Computed values

Task: estimate the DFT-r2SCAN result for Mg2Ni2Al3 in C2/m.
Answer: EFG tensor eigenvalue V_zz for Mg -1.67 ×10²¹ V/m², asymmetry parameter of the electric field gradient at Mg 0.32, modulus of the magnesium nuclear quadrupole coupling e²Qq/h 8.05 MHz, highest Mg NQR frequency 2.37 MHz, EFG tensor eigenvalue V_zz for Ni -3.37 ×10²¹ V/m² and asymmetry parameter of the electric field gradient at Ni 0.24

Q: What does DFT-r2SCAN give for Ca4YMg5 in P4/mmm?
A: The mean Bader basin volume V_Bader of Ca is 18.3 Å3, the mean Bader basin volume V_Bader of Y is 25.6 Å3 and the mean Bader basin volume V_Bader of Mg is 41.4 Å3.

Task: estimate the DFT-r2SCAN result for Hf2CoB2 in Cmmm.
Answer: Re ε_r at 633 nm wavelength 7.0 and imaginary permittivity ε″ at 633 nm 13

Task: estimate the DFT-r2SCAN result for YRuRh2B in P4/mmm.
Answer: free-carrier plasma energy without interband screening 4.27 eV, lowest principal unscreened plasma frequency 3.94 eV, lowest plasmon frequency 13.69 eV, fraction of incident sunlight absorbed by an opaque specimen 47 %, visible light transmittance of a 10 nm film 20 % and width of the hyperbolic region 0.00 eV

Task: estimate the DFT-r2SCAN result for Rb3GdV2O8 in P-3m1.
Answer: effective mass of electrons in the (001) plane 1.2 m_0 and electron effective mass along c 3.1 m_0

Task: estimate the DFT-r2SCAN result for Ba3Al2N4 in C2/c.
Answer: mean Bader basin volume V_Bader of Ba 24.3 Å3, mean Bader basin volume V_Bader of Al 4.1 Å3 and mean Bader basin volume V_Bader of N 19.1 Å3

Q: What does DFT-r2SCAN give for Sr2ZnHfS5 in Cmc21?
A: The average Bader charge of Sr is 1.55 e, the average Bader charge of Zn is 0.92 e, the average Bader charge of Hf is 2.27 e and the average Bader charge of S is -1.26 e.

Q: What does r2SCAN+rVV10 give for C5H9N2NaO6 in P-1?
A: The shortest Na–O distance is 2.29 angstrom.

Q: What does DFT-r2SCAN give for Zr4AuC2Sb in P-6m2?
A: The interband imaginary permittivity ε″ at 3 eV is 13 and the interband imaginary permittivity ε″ at 5 eV is 9.6.

Q: What does DFT-r2SCAN give for BaYZn2Ge2 in P-3m1?
A: The E_f is -0.66 eV atom⁻¹.

Task: estimate the DFT-r2SCAN result for ZnSeO4 (zinc selenate) in Pnma.
Answer: mean Bader basin volume V_Bader of Zn 9.1 Å3, mean Bader basin volume V_Bader of Se 8.1 Å3 and mean Bader basin volume V_Bader of O 14.4 Å3

Task: estimate the DFT-r2SCAN result for Ca2LaPd9 in R-3m.
Answer: maximum ρλ over the transport axes 29.9 ×10⁻¹⁶ Ω m²